Relaxed structures from a DFT study of the aqueous cleavage of the Mo-O bond of MoO2(OH)-OMoO2OH (a cluster model of MoO3) by F⁻; 4 further explicit waters

They can include metastable forms and fragments. Learned potentials proposed many of the starting structures.

The reactants' complex (1 F, 10 H, 2 Mo and 11 O atoms, charge -1, singlet), relaxed in B3LYP-D4 in a continuum of water:
24
pbc="F F F"
O -1.078 -4.456 -0.815
Mo -0.563 -2.818 -0.63
O 1.109 -2.67 -1.123
O -1.547 -1.788 -1.63
O -0.721 -2.289 1.186
Mo -0.622 -0.746 2.265
O -1.958 0.32 1.895
O -0.709 -1.201 3.925
O 0.886 0.094 1.964
F 1.665 1.318 -1.656
O 2.3 -0.47 -0.265
O 0.859 2.582 0.636
O -1.585 2.11 0.042
O -0.967 0.863 -2.06
H 1.246 2.283 -0.218
H -0.636 2.416 0.312
H 1.826 -0.295 0.594
H 1.898 -1.316 -0.626
H 2.004 0.394 -0.973
H -1.143 -0.101 -1.933
H -1.413 1.577 -0.846
H 0.965 1.798 1.22
H -1.826 1.423 0.745
H 0.013 0.97 -2.009

The products' complex (1 F, 10 H, 2 Mo and 11 O atoms, charge -1, singlet), relaxed in B3LYP-D4 in a continuum of water:
24
pbc="F F F"
O -0.875 -2.134 -0.817
Mo -1.081 -1.046 -2.177
O -1.807 -1.885 -3.502
O 0.593 -0.4 -2.756
O -2.123 0.269 -1.697
Mo 2.203 1.666 0.201
O 2.415 0.322 -0.881
O 0.989 2.699 -0.45
O 1.644 1.054 1.724
F 3.827 2.61 0.419
O -1.618 -1.65 1.72
O -0.937 0.755 2.187
O 1.798 -2.27 0.182
O -1.671 2.124 0.206
H -1.893 1.459 -0.497
H 0.875 -2.301 -0.141
H -1.142 -2.282 2.282
H -1.344 -1.864 0.789
H 0.06 0.821 2.109
H -1.301 1.322 1.38
H 2.118 -1.405 -0.141
H 1.264 -0.106 -2.085
H -1.196 -0.235 2.016
H -0.798 2.476 -0.072

An intermediate (1 F, 10 H, 2 Mo and 11 O atoms, charge -1, singlet), relaxed in B3LYP-D4 in a continuum of water:
24
pbc="F F F"
O 2.552 -0.995 0.358
Mo 1.076 -1.932 0.243
O 1.438 -3.482 -0.432
O 0.392 -2.143 1.833
O -0.148 -1.04 -0.866
Mo -1.057 0.473 -1.566
O 0.259 1.402 -2.13
O -1.721 -0.232 -2.968
O -2.755 -0.516 -0.304
F -2.365 1.89 -1.43
O -0.629 1.355 0.526
O -1.76 -0.505 2.193
O 2.997 0.469 -2.069
O 1.983 1.608 1.098
H 2.415 2.183 0.448
H -3.598 -0.035 -0.345
H 0.341 1.463 0.728
H -1.006 0.828 1.266
H -2.196 -0.51 3.058
H -2.532 -0.592 0.66
H 2.942 -0.078 -1.26
H 2.102 0.848 -2.148
H -1.022 -1.159 2.232
H 2.293 0.699 0.874

The products' complex (1 F, 10 H, 2 Mo and 11 O atoms, charge -1, singlet), relaxed in B3LYP-D4 in a continuum of water:
24
pbc="F F F"
O -2.418 -1.741 -0.132
Mo -1.62 -1.386 -1.614
O -2.438 -2.145 -2.911
O 0.102 -2.039 -1.552
O -1.632 0.429 -1.901
Mo 2.291 1.736 -1.014
O 1.136 3.024 -1.053
O 1.963 0.661 -2.314
O 2.119 0.867 0.488
F 4.05 2.424 -1.178
O -0.853 -1.615 2.165
O -0.207 1.091 2.059
O 1.429 -1.794 0.611
O -1.375 2.212 -0.123
H -1.543 1.141 -1.142
H 1.744 -0.86 0.596
H -1.518 -1.736 1.453
H -1.151 -2.153 2.914
H -0.476 0.154 2.191
H 0.661 1.03 1.606
H 0.702 -1.801 1.276
H 0.663 -1.95 -0.683
H -1.055 1.781 0.715
H -0.572 2.668 -0.459

The products' complex (1 F, 10 H, 2 Mo and 11 O atoms, charge -1, singlet), relaxed in B3LYP-D4 in a continuum of water:
24
pbc="F F F"
O 0.01 0.425 1.969
Mo -1.111 1.336 0.987
O -2.234 0.215 0.252
O -1.973 2.464 1.969
O -0.137 2.242 -0.359
Mo 0.448 -3.039 -0.661
O -0.463 -3.915 -1.809
O 2.073 -3.459 -0.972
O 0.334 -1.313 -1.381
F 0.202 -4.244 0.855
O -0.334 4.862 -0.735
O -1.567 -2.38 0.327
O 1.221 -1.82 1.181
O 2.021 0.688 -0.996
H 1.337 1.378 -0.825
H 1.018 -0.597 -1.208
H -0.227 3.232 -0.489
H -1.065 5.071 -1.34
H -1.648 -2.637 1.259
H -1.807 -1.414 0.285
H 1.282 -2.37 1.977
H 0.737 -0.994 1.457
H -0.558 5.326 0.088
H 2.443 0.944 -1.83

The reactants' complex (1 F, 10 H, 2 Mo and 11 O atoms, charge -1, singlet), relaxed in B3LYP-D4 in a continuum of water:
24
pbc="F F F"
O 0.457 -2.319 1.91
Mo -0.965 -2.029 0.964
O -0.618 -2.366 -0.758
O -2.251 -3.044 1.509
O -1.442 -0.254 1.159
Mo -0.868 1.59 1.488
O -2.334 2.341 1.044
O -0.868 1.578 3.195
O 0.381 3.042 1.254
F 1.549 -2.164 -1.777
O -0.32 1.413 -0.745
O -1.832 -0.292 -2.193
O 1.25 0.477 1.687
O 2.176 0.329 -0.878
H -1.465 -1.123 -1.816
H 1.17 -0.452 1.979
H 0.6 1.093 -0.907
H -0.906 0.817 -1.285
H 0.47 3.369 0.345
H 2.976 0.716 -1.265
H 0.624 -2.264 -1.341
H -1.585 -0.307 -3.131
H 1.719 0.423 0.821
H 2.085 -0.573 -1.258
